We ran r2SCAN meta-GGA on tetragonal GaV (P4/mmm) and found that its magnetization M is 0.0 μB per atom. When trigonal Hg5TeS4 (P3m1) is calculated with r2SCAN+rVV10, the magnetization M is 0.0 μB per atom. We ran r2SCAN meta-GGA on ZnMnSn2O6 (R3) and found that its magnetization M is 0.0 μB per atom. We ran r2SCAN meta-GGA on orthorhombic CoTbSi (Pnma) (remark: 4f moments left out) and found that its magnetization M is 0.0 μB per atom. When fluorite-type ScH2 (Fm-3m) is calculated with r2SCAN meta-GGA, the magnetization M is 0.0 μB per atom. We ran r2SCAN meta-GGA on trigonal Ga12Au7Ba2 (P-3) and found that its magnetization M is 0.0 μB per atom. When SmCu2Al (Pnma) is calculated with r2SCAN meta-GGA (remark: 4f moments left out), the magnetization M is 0.0 μB per atom. When Ho3Ge2Si3 (P-62c) is calculated with r2SCAN meta-GGA (remark: 4f moments left out), the magnetization M is 0.0 μB per atom. We ran r2SCAN meta-GGA on monoclinic IrSc3O7 (Pm) and found that its magnetization M is 0.0 μB per atom. When monoclinic Bi16Ba8O47S (Cm) is calculated with r2SCAN meta-GGA, the magnetization M is 0.0 μB per atom. We ran r2SCAN+rVV10 on monoclinic CrCuP2Te6 (C2) (remark: the magnetic order is undecided) and found that its magnetization M is 0.0 μB per atom. We ran r2SCAN meta-GGA on tetragonal Zr2Ba3O6 (I4/mmm) and found that its magnetization M is 0.0 μB per atom.